First-principles data

Q: What does r²SCAN give for B₅N₃PAs [Imm2, no. 44] (shear strain of +1.5% between the [001] and [100] directions) (remark: without LO-TO splitting)?
A: The highest optical phonon frequency at Γ is 1040 cm-1.